First-principles data

At the rev-vdW-DF2 level, the reaction dmap* → CH3CHCH2N(CH3)CH3* + O* on Ni/Si-terminated NiSi(010) (axes b < a < c) (dmap: 1-dimethylamino-2-propoxide) (remark: not checked against measurements) shows a surface reaction energy ΔE, each adsorbate in its own cell of -1.19 eV. At the PBE0-D3(BJ) on r2SCAN+rVV10 geometries level, the reaction Si-O + H2 → Si-H + H-O of one molecule with one Si-O bond in densified amorphous SiO2 (at one 1.65 Å bond picked for a low transition state, with the attacked Si bonded to 4 O, and the leaving O to 2 Si at an angle of 123° to the bond) (remark: the same calculation in r2SCAN+rVV10 missed its lab check on reaction energies; the glass is a bond-switching model) shows an energy of the product minus that of the free molecule plus the empty glass of 0.13 eV. At the rev-vdW-DF2 level, *CH₃C(CH)O → *CH₃CCH + *O on NiAl(100) (Al-terminated) (remark: not checked against measurements) shows a surface reaction energy ΔE, each adsorbate in its own cell of -0.80 eV. At the r2SCAN+rVV10//rev-vdW-DF2 level, the reaction CH3OH* → CH2OH* + H* on Rh(111) precovered with 1.9 (EtCp) per nm² (1.57 nm² cell) (remark: not checked against measurements; the slab's lower magnetic state isn't used) shows a surface reaction energy ΔE, each adsorbate in its own cell of -0.18 eV. At the r2SCAN+rVV10//rev-vdW-DF2 level, the reaction Co(Me-amd)2* + O* → Co(Me-amd)* + CH3NC(CH3)(O)NCH3* on Co(0001) (Me-amd: N,N'-dimethylacetamidinate) (remark: this method puts whole depositions too far uphill; its magnetic state may differ from rev-vdW-DF2's) shows a surface reaction energy ΔE, each adsorbate in its own cell of 1.18 eV. At the RPBE//rev-vdW-DF2 level, the step in which adsorbed MoO₂Cl₂ and adsorbed SiI₃ react to give adsorbed MoO₂Cl and adsorbed SiClI₃ on Si-terminated Mo₅Si₃(110) (remark: this method puts whole depositions too far uphill) shows a surface reaction energy ΔE, each adsorbate in its own cell of -0.74 eV. According to RPBE//r2SCAN+rVV10, the etch step *Zr + *NH2 + HCl(g) → *Zr-Cl + NH3(g) (HCl turning NH2 into NH3; once the site has reacted with 2 HCl) on clean (100) surface of ZrN (surface unit cell of 1.36 nm²) (remark: not checked against measurements; other bonds change too) has a ΔE_rxn (separated reactants → separated products, most favourable site found) of -1.25 eV. At the optB88-vdW//rev-vdW-DF2 level, *MoOCl₄ → *MoCl₄ + *O on CO*-precovered Mo(110), 10.7 CO* nm⁻² (1.12 nm² surface supercell) (remark: this method puts whole depositions too far uphill; a pose with a barely broken bond is lower; an adsorbed state may be short-lived; it may split as it lands; a ligand has nearly left the adsorbed molecule) shows a surface reaction energy ΔE, each adsorbate in its own cell of -1.34 eV. According to optB88-vdW//rev-vdW-DF2, the surface reaction SiH₂I₂(a) → SiH₂I(a) + I(a) on the Si termination of Mo₃Si(110) in the presence of 8.9 preadsorbed Si atoms per nm² (1.35 nm² surface supercell) (remark: not checked against measurements) has a surface reaction energy ΔE, each adsorbate in its own cell of -0.93 eV. According to r2SCAN+rVV10//rev-vdW-DF2, the surface reaction CH₂CH(CH₂)O(ads) + O(ads) → CH₂CH(CH)O(ads) + OH(ads) on Pt(111) (remark: not checked against measurements) has a surface reaction energy ΔE, each adsorbate in its own cell of 0.60 eV. At the rev-vdW-DF2 level, the reaction CH2C(C)C(C)CH2* → 2 CH2CC* on Al/Ru-terminated RuAl(110) (remark: not checked against measurements) shows a surface reaction energy ΔE, each adsorbate in its own cell of 0.53 eV. According to RPBE//rev-vdW-DF2, the reaction Hf(CH3O)(MeCp)(CH3)* → Hf(CH3O)(MeCp)* + CH3* on Hf/N-terminated HfN(100) (remark: this method puts whole depositions too far uphill) has a surface reaction energy ΔE, each adsorbate in its own cell of -0.04 eV.